We ran r²SCAN on substitutional W on Ni sites at the Σ11 (113)[1-10] symmetric tilt grain boundary of fluorite-type NiSi<sub>2</sub> (substitutional at the most open Ni site, one solute per 0.72 nm²) (remark: not checked against measurements) and found that its E<sub>seg</sub> relative to a substitutional site in bulk NiSi<sub>2</sub> (negative if bound) is -0.73 eV.